1. sphalerite-structure GaN:(Be,Ti) with 8.33 at.% Be and 8.33 at.% Ti relative to all cations, relaxed lattice parameters and positions (zero stress), one Ga40Be4Ti4N48 SQS, no configurational averaging: r2SCAN+rVV10 effective coordination number of gallium 4.0, mean interatomic distance from Ga to its bonded neighbors 1.942 angstrom, effective coordination number of titanium 4.0, mean interatomic distance from Ti to its bonded neighbors 1.919 angstrom, effective coordination number of beryllium 3.9, mean interatomic distance from Be to its bonded neighbors 1.812 angstrom
2. amorphous InGaZnO4 surface carrying 6.9 × 10¹⁴ OH/cm², band of the bend of OH bonded to two Zn (the lower in wavenumber of 2 such; one mode per cell) at the reacting site after the step O-H* + HfCl4 → O-HfCl3* + HCl, computational cell 1.2 nm² in area: rev-vdW-DF2 (remark: such values missed their lab check in r2SCAN+rVV10; one small patch, and a learned potential made the glass; the product may have lower forms) wave number (harmonic) 568 cm-1